Calculations on S_Ge on the film side of the a-Ti₀.₅₀(Si,Ge)0.50/Si₀.₅Ge₀.₅ contact (sample 22, site 1, neighbors: 4 Ti + 2 Ge + 1 Si) with r2SCAN (VASP, relaxed) yield a ΔE_seg (bulk reference) of -3.04 eV, an electron SBH shift of 0.0727 eV and a volume expansion caused by the dopant of -2.02 Å³.
With HSE06 (our DFT code, unrelaxed), we obtain for the indium dopant replacing silicon at site 3 of atomic plane 2 (coordinated by 4 Si) at the interface between silicon and amorphous Ti₀.₃₃Si₀.₆₇, sample 4 a ΔE_seg (bulk reference) of -0.721 eV and an electron SBH shift of 0.636 eV.
Calculations on the boron dopant replacing silicon at site 1 of atomic plane 5 (coordinated by 4 Si) at the interface between silicon and amorphous Ti₀.₅₀Si₀.₅₀, sample 14 with r2SCAN (VASP, relaxed) yield a ΔE_seg (bulk reference) of -0.699 eV, an electron SBH shift of 0.855 eV and a volume expansion caused by the dopant of -12.1 Å³.
Calculations on As for Ge in the film (site 7, with 8 Ti and 1 Si as neighbours) at a contact of amorphous Ti0.62(Si,Ge)0.38 on Si0.5Ge0.5, sample 1 with HSE06+SOC yield a ΔE_seg (bulk reference) of -1.49 eV and an electron SBH shift of 0.0119 eV.
Calculations on C for Ge in the film (site 24, with 7 Ti as neighbours) at a contact of amorphous Ti0.50(Si,Ge)0.50 on Si0.5Ge0.5, wide sample 6 with r2SCAN (our DFT code, on VASP's structure) yield a ΔE_seg (bulk reference) of -0.596 eV and an electron SBH shift of -0.0464 eV.
With r2SCAN (VASP, relaxed), we obtain for In substituting for Si in atomic plane 4 of the interface between amorphous Ti₀.₅₀(Si,Ge)0.50 and Si₀.₅Ge₀.₅ (site 1, coordinated by 2 Ge and 2 Si, sample 17) a ΔE_seg (bulk reference) of -0.326 eV, an electron SBH shift of 0.768 eV and a volume expansion caused by the dopant of 4.50 Å³.
With r2SCAN (VASP, relaxed), we obtain for the aluminum dopant replacing silicon at site 1 of atomic plane 2 (coordinated by 4 Si) at the interface between silicon and amorphous Ti₀.₃₃Si₀.₆₇, sample 2 a ΔE_seg (bulk reference) of -0.322 eV, an electron SBH shift of 0.173 eV and a volume expansion caused by the dopant of 2.25 Å³.
With r2SCAN (VASP, relaxed, force limit: 0.01), we obtain for the gallium dopant replacing silicon at site 1 of atomic plane 4 (coordinated by 4 Si) at the interface between silicon and amorphous Ti₀.₅₀Si₀.₅₀, sample 3 a ΔE_seg (bulk reference) of -0.869 eV, an electron SBH shift of 0.610 eV and a volume expansion caused by the dopant of 0.470 Å³.
With PET-MAD (a learned potential, unrelaxed), we obtain for the selenium dopant replacing silicon at site 1 of atomic plane 2 (coordinated by 4 Si) at the interface between silicon and amorphous Ti₀.₃₃Si₀.₆₇, sample 2 a ΔE_seg (bulk reference) of -0.66 eV.
Calculations on Sb for Si in plane 2 (site 4, with 2 Ti and 3 Si as neighbours) at a contact of amorphous Ti0.50Si0.50 on Si, sample 23 with r2SCAN (VASP, relaxed) yield a ΔE_seg (bulk reference) of -1.45 eV, an electron SBH shift of -0.222 eV and a volume expansion caused by the dopant of 8.14 Å³.
With HSE06+SOC, we obtain for Ga substituting for Si in atomic plane 2 of the interface between amorphous Ti₀.₅₀(Si,Ge)0.50 and Si₀.₅Ge₀.₅ (site 1, coordinated by 3 Ge and 1 Si, sample 4) a ΔE_seg (bulk reference) of -0.736 eV and an electron SBH shift of 0.198 eV.
With PET-MAD (a learned potential, unrelaxed), we obtain for arsenic substituted for silicon at site 6 (next to 4 Ti and 3 Si) in atomic layer 1 of wide sample 1 of an amorphous Ti₀.₅₀Si₀.₅₀ contact on silicon a ΔE_seg (bulk reference) of 0.0457 eV.
Calculations on the Se-doped a-Ti₀.₅₀(Si,Ge)0.50/Si₀.₅Ge₀.₅ interface (sample 2, dopant on Si site 4 in layer 1, coordination 4 Ti + 1 Ge + 2 Si) with r2SCAN (VASP, relaxed) yield a ΔE_seg (bulk reference) of -1.65 eV, an electron SBH shift of -0.0572 eV and a volume expansion caused by the dopant of 15.3 Å³.
Calculations on the sulfur dopant replacing silicon at site 1 of atomic plane 2 (coordinated by 4 Si) at the interface between silicon and amorphous Ti₀.₅₀Si₀.₅₀, sample 14 with HSE06+SOC yield a ΔE_seg (bulk reference) of -2.22 eV and an electron SBH shift of -0.0105 eV.
Calculations on P replacing Si in atomic layer 5 of the interface between amorphous Ti₀.₅₀(Si,Ge)0.50 and Si₀.₅Ge₀.₅ (site 3, coordinated to 1 Ge and 3 Si, wide sample 3) with HSE06+SOC yield a ΔE_seg (bulk reference) of -0.823 eV and an electron SBH shift of -0.457 eV.
Calculations on the Sn dopant occupying void site 1, surrounded by 1 Ti and 8 Si atoms, in the film of amorphous-Ti₀.₅₀Si₀.₅₀-on-Si contact sample 1 with PET-MAD (a learned potential, unrelaxed) yield a ΔE_seg (bulk reference) of 2.26 eV.